{"formula": "Fm-3m Rh2P(100) on F-43m CdSe(100)", "xc": "r²SCAN+rVV10 with HSE06 band edges", "remark": "this method failed a lab check: a barrier's change between two metals on one substrate", "electron injection barrier [eV]": -0.334, "hole injection barrier [eV]": 1.72}
{"formula": "Cu(001) on Nb2O5(100) (B-type pentoxide structure)", "xc": "r²SCAN+rVV10 with HSE06 band edges", "electron injection barrier [eV]": 0.373}
{"formula": "Pnma SrIn2O4(001) with a Fm-3m Pt(110) overlayer", "xc": "r²SCAN+rVV10 with HSE06 band edges", "remark": "this method failed a lab check: a barrier's change between two metals on one substrate", "electron injection barrier [eV]": 0.946, "hole injection barrier [eV]": 2.54}
{"formula": "Pm-3m SrTiO3(100) with a P4/mmm FePt(001) overlayer", "xc": "r²SCAN+rVV10 with HSE06 band edges", "remark": "this method failed a lab check: a barrier's change between two metals on one substrate", "electron injection barrier [eV]": 0.722, "hole injection barrier [eV]": 2.61}
{"formula": "monolayer WSi2N4 on Au(111)", "xc": "r²SCAN+rVV10 with HSE06 band edges", "remark": "this method failed a lab check: a barrier's change between two contacts, against spectra", "electron injection barrier [eV]": 1.45, "hole injection barrier [eV]": 1.25}
{"formula": "Sn contact on SiGe(001)", "xc": "r²SCAN with HSE06 band edges", "electron injection barrier [eV]": 0.798, "hole injection barrier [eV]": 0.236}
{"formula": "V3Ge contact on Si(111)", "xc": "r²SCAN with HSE06 band edges", "electron injection barrier [eV]": 0.451, "hole injection barrier [eV]": 0.668}
{"formula": "P63/mmc Co(0001) on Fm-3m HgF2(111)", "xc": "r²SCAN+rVV10 with HSE06 band edges", "remark": "this method failed a lab check: a barrier's change between two metals on one substrate", "electron injection barrier [eV]": -0.0484, "hole injection barrier [eV]": 2.53}